Simulation summary

Q: What does DFT (r2SCAN) give for the 13 O atoms (those within 4 Å of the defect) at an O vacancy (charge 0; the missing O was bonded to 3 In; nearest metals In at 1.7 Å, In at 1.8 Å, In at 2.1 Å, Zn at 3.1 Å and In at 3.2 Å) in InGaZnO4 with an amorphous structure (remark: not checked against measurements; a learned potential made the glass)?
A: The average initial-state O 1s core-level binding energy shift relative to the same atoms in the defect-free structure is 0.03 eV.

Task: estimate the transition-state theory on HSE06-D3(BJ)//r2SCAN+rVV10 result for the reaction O-H* + HfCp2Cl2 → O-Hf(C5H5)2Cl* + HCl (HfCp2Cl2 = dichlorobis(cyclopentadienyl)hafnium) at a full inhibitor layer of bis(dimethylamino)dimethylsilane (bound by SiMe2(NMe2)2 + H* → SiC4H12N* + C2H7N; 2.1 per nm²) on a-SiO2 slab with 4.1 surface OH per nm² (supercell area 1.45 nm², p_gas = 10 Pa) (remark: not checked against measurements; an unconfirmed saddle; one patch of a glass that a learned potential made; the slab has a lower form; with estimated vibrations).
Answer: activation energy of the reaction from the adsorbed state, from the local Arrhenius slope at 250 °C 1.82 eV, log10 of the forward rate constant from the adsorbed state (s⁻¹) at 250 °C -6.9, log10 kr (reverse reaction, kr in s⁻¹) at 250 °C 11.3 and log10 of the reaction probability per impingement at T = 250 °C -16.4

Q: What does DD-PBE0 on r2SCAN geometries give for interstitially incorporated Cu in amorphous Al2SiO5 (-1 charge state, Fermi level at the middle of the gap, averaged over supercells using the most stable site in each) (remark: not checked against measurements; a learned potential made the glass)?
A: The solution energy (atomic Cu reference) is 0.89 eV.

Task: estimate the HSE06-D3(BJ)//r2SCAN+rVV10 result for the reaction O-H* + WCl5 → O-WCl4* + HCl at a full inhibitor layer of acetic acid (bound by AcOH + OH* → C2H3O2* + H2O; 5.4 per nm²) on a-Al2O3 slab with 7.2 surface OH per nm² (simulation cell cross-section 1.11 nm²) (remark: not checked against measurements; a surface atom is drawn up, over an unknown barrier; an unconfirmed saddle; one patch of a glass that a learned potential made; other bonds change too; the reference layer relaxed to a lower form; the slab has a lower form).
Answer: saddle-point energy relative to the isolated reactants 1.48 eV, surface reaction barrier starting from the adsorbed state 2.92 eV and ΔETS = ETS(with inhibitor) − ETS(without inhibitor), best site on each surface 3.02 eV

Task: estimate the r2SCAN + Boltzmann transport with a constant relaxation time result for LuOs3B2 (space group P6/mmm, hexagonal) (r2SCAN-optimized geometry) (remark: this method missed its lab check on Hall coefficients for a constant mean free path; the mean Hall coefficient's sign depends on the scattering that is assumed).
Answer: 295 K ordinary Hall coeff. (low field, B along a, − for electrons, + for holes) 1.75 ×10⁻¹⁰ m³/C, ordinary weak-field Hall coefficient at 295 K with the field along the c axis (negative for electron-like carriers) 2.41 ×10⁻¹⁰ m³/C and orientation-averaged normal Hall coefficient at 295 K (low field, negative for n-type conduction) 1.97 ×10⁻¹⁰ m³/C

Task: estimate the r2SCAN+rVV10 on rescaled rev-vdW-DF2 geometries result for tungsten replacing one host atom in the outermost plane of the ruthenium (0001) surface (remark: the same calculation in rev-vdW-DF2 missed its lab check on pure metals).
Answer: W-for-Ru substitution energy vs. solid tungsten and ruthenium -0.13 eV and segregation energy relative to the equivalent site 4.2 Å below the surface (negative if this site is favored) 0.02 eV

Task: estimate the scalar-relativistic CCSD(T) result for the isolated neutral Ga–Tl diatomic system (lowest electronic state obtained, classical binary collision, repulsive part of the potential only, energy in the centre-of-mass frame) (remark: not checked against measurements).
Answer: momentum transfer cross-section σmt at a collision energy of 100 eV 4.84 Å² and momentum transfer cross-section σmt at a collision energy of 300 eV 3.16 Å²

Task: estimate the DFT (r2SCAN) result for an O atom (bonded to 4 In; 3.21 Å from the defect) at interstitial H (charge +1; as a hydroxyl; nearest metals In at 2.6 Å, In at 2.7 Å, In at 2.8 Å, Ga at 2.9 Å and In at 3.5 Å) in amorphous In-Ga oxide (In:Ga = 3:1) (remark: not checked against measurements; a learned potential made the glass; without the cell's charged background, about 0.2 eV higher per unit of positive charge; with the core hole its sign may differ).
Answer: initial-state contribution to the O 1s binding energy shift from the average over O atoms in the defect-free film 0.31 eV and O 1s binding energy shift without final-state effects, relative to the same atom in the absence of the defect 0.10 eV

Q: What does PBEsol on r2SCAN+rVV10 geometries give for a freestanding HfO2 membrane with (101) faces and 3 cation layers, derived from the tetragonal P42/nmc polymorph (H2O adsorbed on both surfaces at 4 per 45 Å² each, indexed to lattice parameters 3.6, 3.6 and 5.2 Å) (remark: not checked against measurements)?
A: The polymorph energy of the bulk from which the slab was cut, measured from the monoclinic (P21/c) bulk is 134.8 meV per cation.

Task: estimate the HSE06 on r2SCAN+rVV10 geometries result for antipolar orthorhombic (Pbca) Hf0.5Zr0.5O2 (clamped to the polar phase's (111) plane at 0% biaxial strain, in its own lowest orientation, one quasi-random Hf16Zr16O64 cell) (remark: not checked against measurements).
Answer: total energy difference with respect to the Pca2_1 ferroelectric film -10.3 meV per formula unit

Q: What does rev-vdW-DF2//r2SCAN+rVV10 give for the etch step *Al + *NH2 + HCl(g) → *Al-Cl + NH3(g) (HCl turning NH2 into NH3) on slab of AlN(0001) with NH3 on one quarter of the topmost Al atoms and NH2 on all the others (supercell cross-section 1.00 nm²) (remark: not checked against measurements; a better way to the gas may need less; other bonds change too; the polar slab has an unscreened field)?
A: The E_des of the gaseous product is 1.93 eV.

Task: estimate the r2SCAN+rVV10 result for a surface Ti atom (bonded to 4 O, and to S of the adsorbate; 1.5 Å below the adsorbate-free surface's top heavy atom) beside the adsorbed product of the step OH* + EtSH → SEt* + H2O on hydroxylated anatase TiO2(001) surface (4.7 terminal OH/nm²) (adsorbate coverage of 0.78 per nm²) (remark: the real surface's full reconstruction is left out; the product may have lower forms).
Answer: shortest Ti-O bond distance 1.76 Å, longest Ti–O bond length 2.03 Å and Ti–S bond length to the adsorbate 2.33 Å

Task: estimate the ωB97X-D3(BJ) result for gaseous SbFBr⁻ (singlet, anion of: bromofluoroantimony) (remark: a ground state's spin is unsure).
Answer: zero point energy (ZPE) 0.054 eV

Q: What does r2SCAN-D4/SMD//B3LYP-D4 give for the aqueous cleavage of the Si-O bond of SiF3-OSO2OH (a cluster model of SiO2 in sulfuric acid) by HF (3 extra explicit H2O, [etchant] = 1 M, associative pathway) (remark: this method missed its lab check)?
A: The effective activation Gibbs energy at 25 °C (maximum rise above the lowest preceding minimum, reactants included) is 17.4 kJ/mol and the log10 of the Eyring rate constant per bond (s⁻¹) at 25 °C and 1 M etchant is 9.7.

Q: What does ωB97M-V//ωB97X-D3(BJ) give for gaseous HfCl(NMe2)3 (name: chlorotris(dimethylamido)hafnium) (remark: not checked against measurements; the ion is at best metastable; a dipole-bound anion wouldn't show in this basis)?
A: The adiabatic EA is -0.43 eV.

Task: estimate the ωB97M-V/SMD//B3LYP-D4 result for the aqueous cleavage of the Si-O bond of Si((CH2)3NH2)(OH)2-OSiH3 (a cluster model of a low-k film or a silane's monolayer) by HF (3 extra explicit H2O, [etchant] = 1 M, associative pathway) (remark: this method missed its lab check).
Answer: effective activation Gibbs energy at 25 °C (maximum rise above the lowest preceding minimum, reactants included) 53.7 kJ/mol, log10 of the Eyring rate constant per bond (s⁻¹) at 25 °C and 1 M etchant 3.4 and log k2 (Eyring, per bond, k2 in M⁻¹ s⁻¹, 25 °C, infinite dilution) 7.9

Q: What does LAK on r2SCAN geometries give for an O atom (bonded to 3 In and 1 Ga; 2.72 Å from the defect) at interstitial H (charge -1; as H on metal; nearest metals In at 1.8 Å, In at 2.2 Å, Ga at 2.9 Å, In at 3.0 Å and Zn at 3.7 Å) in amorphous In-Ga-Zn oxide (In:Ga:Zn = 3:1:1) (remark: such values missed their lab check; a learned potential made the glass; usually not the lowest form at this charge; includes a lasting rearrangement of the glass)?
A: The C_Q(¹⁷O) is 1.85 MHz.

Task: estimate the r2SCAN+rVV10 result for the reaction Ta(NMe2)5 → Ta(NMe2)4* + NMe2* (Ta(NMe2)5 = pentakis(dimethylamido)tantalum) at a full inhibitor layer of butanethiol (bound by BuSH → C4H9S* + ½ H2; 6.1 per nm²), less one molecule per cell, on pristine Cu(111) (simulation cell cross-section 1.48 nm²) (remark: a surface atom is drawn up, over an unknown barrier; an unconfirmed saddle).
Answer: reacting Ta···N separation at the transition state 2.86 Å, reacting Ta···Cu separation at the transition state 2.52 Å and reacting N···Cu separation at the transition state 1.84 Å

Task: estimate the PBEsol ΔSCF on r2SCAN+rVV10 geometries result for a C atom (in C6H18N3Ti; bonded to 3 H and N; C-N 1.44 Å) of the adsorbed product of the step Ti(NMe2)4 → Ti(NMe2)3* + NMe2* on bare Mo(110) (coverage 0.89 per nm²) (remark: not checked against measurements; the product may have lower forms; the hole is probably overscreened in this small cell).
Answer: ΔEB(C 1s) vs. gas-phase Ti[N(CH3)2]4 (C bonded to 3 H and N) after adding Φ of the adsorbate-free surface to the Fermi-referenced EB -0.53 eV

Task: estimate the LAK ΔSCF on r2SCAN geometries result for a Ga atom (with a share of the trapped electrons; neighbours O at 1.89, 2.01 and 2.06 Å; nearest metal Ga at 2.63 Å; 1.43 Å from the defect) at an O vacancy (charge 0; the missing O was bonded to 2 Ga and 1 Zn; nearest metals Ga at 1.4 Å, Ga at 1.5 Å, Zn at 2.1 Å, Ga at 2.8 Å and Ga at 3.7 Å) in amorphous In-Ga-Zn oxide (In:Ga:Zn = 2:1:1) (remark: not checked against measurements; a learned potential made the glass).
Answer: XPS chemical shift ΔEb of the Ga 2p level relative to its mean in the defect-free film -0.03 eV

Q: What does hybrid DFT (HSE06) give for interstitial Si in rutile GeO2 (space group P42/mnm)?
A: The nearest-neighbour Si–O distance, charge state +4 is 1.60 Å and the nearest-neighbour Si–O distance, charge state +2 is 1.65 Å.

Task: estimate the rev-vdW-DF2//r2SCAN+rVV10 result for the reaction ZnEt2 → C4H9Zn* + H* (by C-H scission, on the surface's metal atoms; ZnEt2 = diethylzinc) on TiN (100), bare (simulation cell cross-section 1.16 nm²) (remark: not checked against measurements).
Answer: adsorbed-product state energy with respect to the isolated reactants 0.19 eV

Task: estimate the r2SCAN+rVV10 result for the polar Pca2₁ phase of Hf0.5Zr0.5O2 with 12.5 cat.% Lu and 12.5 cat.% Ta (zero stress, one Hf12Zr12Lu4Ta4O64 special quasirandom structure (SQS)).
Answer: mean atomic charge of Lu from Bader analysis 2.22 e, mean atomic charge of Hf from Bader analysis 2.73 e, mean atomic charge of Zr from Bader analysis 2.69 e, mean atomic charge of Ta from Bader analysis 3.04 e and mean atomic charge of O from Bader analysis -1.34 e

Task: estimate the r2SCAN+rVV10 result for HBr(ads) on β-Si3N4(0001), surface termination 6.0 NH2/nm² + 6.0 NH/nm² (coverage 0.67 × 10¹⁴ cm⁻², molecular state) (remark: at best metastable, as a reacted form is lower in r2SCAN+rVV10).
Answer: surface deformation energy 0.01 eV, adsorbate strain energy (distortion/interaction analysis) 0.00 eV, adsorbate-surface interaction energy E_int at the adsorbed geometry -0.20 eV, nonlocal dispersion contribution to the adsorption energy -0.11 eV, adsorption-induced change in zero-point energy 0.03 eV and maximum harmonic frequency of the adsorbate 2598 cm-1